Compound & System & Functional & Remark & Result \\
\hline
CH3CH(CH2)CH3 adsorbed on Al/Sc-terminated Al3Sc(111) & lateral cell area: 1.16 nm² & r2SCAN+rVV10//rev-vdW-DF2 & not checked against measurements & E_f per adsorbate at 0.9 nm⁻² (average, referenced to CH4(g) and H2(g)) 2.32 eV; E_f per adsorbate at 1.7 nm⁻² (average, referenced to CH4(g) and H2(g)) 2.32 eV; E_f per adsorbate at 2.6 nm⁻² (average, referenced to CH4(g) and H2(g)) 2.32 eV; E_f per adsorbate at 3.4 nm⁻² (average, referenced to CH4(g) and H2(g)) 2.29 eV; E_f per adsorbate at 4.3 nm⁻² (average, referenced to CH4(g) and H2(g)) 2.51 eV; E_f per adsorbate at 5.2 nm⁻² (average, referenced to CH4(g) and H2(g)) 2.75 eV \\
amorphous SiO2 with 4.1 OH/nm² & reaction O-H* + MoCl5 → O-MoCl4* + HCl at a full inhibitor layer of trimethoxy(propyl)silane (bound by Si(nPr)(OMe)3 + H* → SiC5H13O2* + CH4O; 2.8 per nm²), less one molecule per cell,, 10 Pa gas pressure, 1.45 nm² cell & transition-state theory on r2SCAN+rVV10 & not checked against measurements; one patch of a glass that a learned potential made; the slab has a lower form; with estimated vibrations & kB T² d ln k/dT for the reaction from the adsorbed state at 400 °C 1.04 eV; log10 of the first-order pre-exponential factor for reaction of the adsorbed species in s⁻¹ at 400 °C 13.2; log10 of the first-order rate constant for reaction of the adsorbed species, in s⁻¹, at 400 °C 5.4; base-10 logarithm of the reverse rate coefficient in s⁻¹ at 400 °C 9.3; activation energy from the local Arrhenius slope for gaseous product desorption at 400 °C 0.21 eV; log10 of the frequency factor for desorption of the gaseous product in s⁻¹ at 400 °C 14.3 \\
polar Pca2₁ Hf0.5Zr0.5O2 containing Y on 12.5% of cation sites together with compensating O-site vacancies on 3.12% of O sites & Hf14Zr14Y4O62 SQS (one configuration), (111) film, in-plane strain 0% biaxial, single domain, long axis labelled 1, polarization axis labelled 3 with its sense taken from the fluorite parent & r2SCAN+rVV10 & not checked against measurements & elastic stiffness coefficient c44 (Voigt notation) 73 GPa; elastic stiffness coefficient c55 (Voigt notation) 63 GPa; elastic stiffness coefficient c66 (Voigt notation) 99 GPa \\
second transition state in the aqueous cleavage of the Si-O bond of Si((CH2)3NH2)(OH)2-OSiH3 (a cluster model of a low-k film or a silane's monolayer) by water & 3 further explicit waters, in pure water, associative path; at this point: H transfer & ωB97M-V/SMD//B3LYP-D4 & - & WBI(Si–O_leaving) 0.56; intrinsic atomic orbital (IAO) charge on the Si center 1.75 e; IAO partial charge of the leaving oxygen atom -1.04 e \\